First-principles data

Task: estimate the hybrid DFT (HSE06) result for orthorhombic BaPtO3 (space group Pnma).
Answer: E_form -1.6 eV per atom